DFT results

metal–insulator–metal stack (P42/nmc Hf0.5Zr0.5O2 (100) film, CoSi2 (001) electrodes with Si termination, short-circuited), 8 cation planes thick, ordered alloy, clamped to the polar phase's lattice, pseudocubic indices, fourfold axis in the plane along the polar phase's long axis, fluorite-type CoSi2 strained to fit the film, abrupt single-domain model, at the wider of its two interfaces / r²SCAN+rVV10 (remark: not checked against measurements; the electrode is strained by up to 5.1%; the film didn't stay uniform, so its phase and any polarization are only the starting ones; the film reconstructed here) / areal density of contacts from the film's Hf to the electrode's Si: 15.1 per nm² / shortest length of contacts from the film's Hf to the electrode's Si: 2.96 Å / mean length of contacts from the film's Hf to the electrode's Si: 3.10 Å
the product complex of the gas-phase ligand exchange TiBr4 + AlCl3 → TiBr3Cl + AlBrCl2, singlet / ωB97X-D3(BJ) / Ti-Br distance (bond that the reaction breaks): 4.53 Å / Ti-Br Mayer bond order (bond that the reaction breaks): 0.00 / Al-Cl distance (bond that the reaction breaks): 2.22 Å / Al-Cl Mayer bond order (bond that the reaction breaks): 0.73 / Ti-Cl distance (bond that the reaction forms): 2.46 Å / Ti-Cl Mayer bond order (bond that the reaction forms): 0.63
gaseous GeH2F2, name: difluorogermane / ωB97X-D3(BJ) / Ge-H distance (center to ligand): 1.524 Å / Ge-F distance (center to ligand): 1.729 Å / F-Ge-F angle: 105 degrees / F-Ge-H angle: 108 degrees / H-Ge-H angle: 119 degrees
Ti5Si3(0001) slab with one As atom substituted at the Si site 5.1 Å below its Si/Ti-terminated surface / rev-vdW-DF2 / height of As above the clean surface's top atoms: -5.14 Å / displacement of As from the lattice site: 0.04 Å / distance from As to the nearest Ti: 2.57 Å / distance from As to the nearest Si: 3.06 Å / Bader charge of As: -1.56 e / largest displacement of a host atom: 0.05 Å
CaZn2 (P63/mmc), r2SCAN structure / HSE06 + Boltzmann transport with a constant mean free path (remark: not checked against measurements) / transverse orbital magnetoresistance Δρ/ρ (averaged over three axes, with field times mean free path at 100 T nm): 2.6 % / transverse orbital magnetoresistance Δρ/ρ (averaged over three axes, with field times mean free path at 1000 T nm): 55 % / longitudinal orbital magnetoresistance Δρ/ρ (averaged over three axes, with field times mean free path at 100 T nm): 1.0 % / longitudinal orbital magnetoresistance Δρ/ρ (averaged over three axes, with field times mean free path at 1000 T nm): 16 %
Y,Si-codoped polar orthorhombic (Pca2_1) HfO2 with Y on 12.5% and Si on 6.25% of the cation sites and compensating vacancies on 3.12% of the O sites, stress-free, one quasi-random Hf26Y4Si2O62 cell, single domain, axis 1 the long one and 3 along the polarization as counted from fluorite / r²SCAN+rVV10 (remark: not checked against measurements; the polar phase is strongly distorted; functionals disagree widely) / piezoelectric constant e33: -1.58 C/m²
CHCHCHCHC adsorbed on Ru(0001) / RPBE//rev-vdW-DF2 (remark: the same calculation in rev-vdW-DF2 missed its lab check) / formation energy (against CH4(g) and H2(g)): 5.55 eV
S_Zr in free-standing monolayer 1T-ZrS2 / rev-vdW-DF2 (remark: not checked against measurements) / formation energy when neutral (from α-S and hcp Zr): 6.19 eV / formation energy when neutral (Zr-rich): 8.54 eV / formation energy when neutral (S-rich): 1.49 eV
clean TiSi2(001) with the C54 structure, reaction MoO2Cl2 → MoO2Cl* + Cl* at a full inhibitor layer of acetic acid (bound by AcOH → C2H3O2* + H*; 3.2 per nm²), less one molecule per cell,, 1.57 nm² cell / r²SCAN+rVV10 (remark: the slab has a lower form) / Bader charge of the reacting Mo atom at the transition state: 1.40 e / Bader charge of the reacting Cl atom at the transition state: -0.62 e
amorphous Al2O3 with 7.2 OH per nm², C atom (in a molecule with no bond to the surface; bonded to H, C and S; one of 2 alike) of intact adsorbed thiophene, coverage 0.90 per nm² / r²SCAN+rVV10 (remark: one small patch, and a learned potential made the glass; the surface is metastable, as it has a lower form; a bond of the surface opens) / bond length C-H: 1.08 Å / bond length C-C: 1.37 Å / bond length C-S: 1.71 Å / height above the adsorbate-free surface's top heavy atom: 0.3 Å
O vacancy near the interface of the (001) face of monoclinic ZrO2 on amorphous SiO2, 5.9 Å into the monoclinic ZrO2 from interface 1, at a site bonded to 3 Zr / HSE (remark: one site in one model; this method missed its lab check) / transition level above valence band of monoclinic ZrO2 (+2/+1): 3.57 eV / transition level below conduction band of monoclinic ZrO2 (+2/+1): 1.64 eV / transition level above valence band of amorphous SiO2 (+2/+1): 4.13 eV / transition level below conduction band of amorphous SiO2 (+2/+1): 3.34 eV / transition level above valence band of monoclinic ZrO2 (+1/0): 4.06 eV / transition level below conduction band of monoclinic ZrO2 (+1/0): 1.15 eV
ligand-exchange pathway from Hf(CH3O)4 + Si2H6 to HfH(CH3O)3 + CH3OSiH2SiH3 in the gas phase / r²SCAN-D4//ωB97X-D3(BJ) (remark: not checked against measurements; the saddle lies below the separated products) / activation enthalpy at 298 K (from separated reactants, singlet path): 31.4 kJ/mol
gas-phase electron-impact dissociative ionization e + CrCl4 → CrCl3⁺ + Cl + 2e / PBE0-D3(BJ)//ωB97X-D3(BJ) (remark: not checked against measurements) / thermochemical threshold energy at 0 K: 12.65 eV
monoclinic O2Zr, Ru substitutional on Zr, net spin 1 μB at charge -1 and 0 μB at charge -2 / HISS (remark: this method missed its lab check) / transition level above valence band (-1/-2): 4.60 eV / transition level below conduction band (-1/-2): 1.54 eV
OH-terminated amorphous HfO2 (6.7 OH nm⁻²), N atom (bonded to H, C and N) of intact adsorbed 1,2,4-triazole, coverage 0.84 per nm² / PBEsol ΔSCF on r²SCAN+rVV10 geometries (remark: not checked against measurements; one small patch, and a learned potential made the glass) / core-level N 1s binding-energy shift (relative to N bonded to H, C and N in gaseous triazole): -1.35 eV
non-crystalline In-Ga oxide of metal composition In:Ga = 1:1, Ga atom (bonded to 4 O; 3.93 Å from the defect) at an O vacancy (charge +2; the missing O was bonded to 2 In and 1 Ga; nearest metals In at 2.2 Å, In at 2.2 Å, Ga at 2.3 Å, Ga at 3.5 Å and Ga at 3.5 Å) / HSE06 on r²SCAN geometries (remark: such values missed their lab check; a learned potential made the glass; the sign means little, as η is near 1) / quadrupole coupling C_Q of ⁷¹Ga: 6.4 MHz